Computed values

crystal & space group & system & method & result \\
\hline
V5Cr3 & P4/mmm & - & PET-OMat-S (machine-learned potential) & c44 9.74 GPa; ν_H 0.428 \\
NiCu6 & R-3 & - & EAM (force field) & c44 47.55 GPa; ν_H 0.321; longitudinal wave velocity of the polycrystalline aggregate 4.844 km s⁻¹; polycrystalline shear wave velocity 2.485 km s⁻¹; elastic Debye temperature θ_D 365.0 K \\
Ba3P2O2S6 & P-3m1 & - & MACE-MPA-0 (machine-learned potential) & c44 14.92 GPa; ν_H 0.358; longitudinal wave velocity of the polycrystalline aggregate 3.703 km s⁻¹; polycrystalline shear wave velocity 1.740 km s⁻¹; elastic Debye temperature θ_D 198.0 K \\
ScPt6Cd & P4/mmm & - & SevenNet-l3i5 (machine-learned potential) & c44 70.40 GPa; ν_H 0.360; longitudinal wave velocity of the polycrystalline aggregate 4.043 km s⁻¹; polycrystalline shear wave velocity 1.889 km s⁻¹; elastic Debye temperature θ_D 249.2 K \\
SrCdS2O8 & R-3 & - & SevenNet-l3i5 (machine-learned potential) & c44 24.92 GPa; ν_H 0.315; longitudinal wave velocity of the polycrystalline aggregate 4.444 km s⁻¹; polycrystalline shear wave velocity 2.309 km s⁻¹; elastic Debye temperature θ_D 325.6 K \\
Y3Rh2Au & P4/mmm & - & PBEsol & c44 36.43 GPa; ν_H 0.384; longitudinal wave velocity of the polycrystalline aggregate 4.031 km s⁻¹; polycrystalline shear wave velocity 1.750 km s⁻¹; elastic Debye temperature θ_D 215.4 K \\
Ru3CuGa4 & R-3m & - & SevenNet-l3i5 (machine-learned potential) & c44 27.51 GPa; ν_H 0.422; longitudinal wave velocity of the polycrystalline aggregate 4.460 km s⁻¹; polycrystalline shear wave velocity 1.636 km s⁻¹; elastic Debye temperature θ_D 229.9 K \\
NbFe2Ni5 & I4/mmm & using the CrFe2Ni5 cell parameters & PET-OMat-S (machine-learned potential) & c44 141.3 GPa; ν_H 0.315; longitudinal wave velocity of the polycrystalline aggregate 6.045 km s⁻¹; polycrystalline shear wave velocity 3.144 km s⁻¹; elastic Debye temperature θ_D 468.5 K \\